| Crystal | System | Theory | Remark | Result |
|---|---|---|---|---|
| bilayer of MoSSe (Se-Mo-S from the bottom) on WSe2 midway between AbA BaB and AbA CbC stacking | sites labeled bottom to top, uppercase for anions and lowercase for cations, strained to the same lattice parameter | HSE06-D3(BJ) on r2SCAN+rVV10 geometries | not checked against measurements; sensitive to the layer spacing, which this method didn't relax | energy relative to AbA BaB stacking 41.09 meV per unit cell |
| a bilayer of H-WSTe (Te-W-S from the bottom) on WSe2 in AbA AcA stacking | sites lettered from the bottom, anions in capitals, strained to a common lattice | rev-vdW-DF2 | not checked against measurements; sensitive to the choice of valence shells | energy relative to AbA BaB stacking 81.54 meV per unit cell; perpendicular distance between facing atomic planes of neighbouring layers 3.926 Å |
| a bilayer of WSSe (Se-W-S from the bottom) on WSSe (S-W-Se from the bottom) with its upper layer shifted 7/12 of the cell's long diagonal from AbA AcA stacking | sites lettered from the bottom, anions in capitals, AbA BaB is at 1/3 | r2SCAN+rVV10 | not checked against measurements | energy relative to AbA BaB stacking 27.63 meV per unit cell; perpendicular distance between facing atomic planes of neighbouring layers 3.463 Å |
| bilayer of H-MoSTe (Te-Mo-S from the bottom) on MoSe2 midway between AbA BaB and AbA CbC stacking | sites labeled bottom to top, uppercase for anions and lowercase for cations, strained to the same lattice parameter | optB86b-vdW | not checked against measurements; sensitive to the choice of valence shells | energy relative to AbA BaB stacking 32.70 meV per unit cell; perpendicular distance between facing atomic planes of neighbouring layers 3.515 Å |
| a bilayer of H-MoSTe (S-Mo-Te from the bottom) on WSe2 in AbA CbC stacking | sites lettered from the bottom, anions in capitals, strained to a common lattice | RPA@PBEsol on r2SCAN+rVV10 geometries | not checked against measurements; sensitive to the layer spacing, which this method didn't relax | energy relative to AbA BaB stacking 10.74 meV per unit cell |